| Crystal | System | Functional | Remark | Principal ⁹¹Zr hyperfine value (smallest in size) [MHz] | Principal ⁹¹Zr hyperfine value (middle in size) [MHz] | Principal ⁹¹Zr hyperfine value (largest in size) [MHz] |
|---|---|---|---|---|---|---|
| monoclinic O$_{2}$Zr | F on the O site complexed with F on the O site (FO–FO), charge +1, spin 1/2, on the O site with 3 Zr at a mean 2.09 Å and the O site with 3 Zr at a mean 2.09 Å, about C1 symmetry, nucleus: Zr with 7 O at 2.07 to 2.27 Å, 3.28 Å from the atom with the most spin | HSE | hardly checked against measurements for such a metal; much of the isotropic part may be the PAW potential's error; the isotropic part is numerically unsure by about 3 MHz; the orbital term is left out, and may be large; the isotropic part lacks core polarization | 11.8 | 22.8 | 26.8 |